Calculated properties

GGA-PBE predicts that AlSSeTl (P4/mmm, No. 123) has a lowest optical-branch frequency at the BZ center (negative for an imaginary mode) of -206.6 1/cm. rev-vdW-DF2 predicts that HfPtS2Se2 (P3m1, No. 156) has a lowest optical-branch frequency at the BZ center (negative for an imaginary mode) of 26.65 1/cm. PET-MAD-S 1.6 (machine-learned potential) gives CN2Nb2V (P3m1, No. 156) a lowest optical-branch frequency at the BZ center (negative for an imaginary mode) of 157.2 1/cm. DFT-LDA gives fluorite-type CoSi2 a lowest optical-branch frequency at the BZ center (negative for an imaginary mode) of 343.0 1/cm.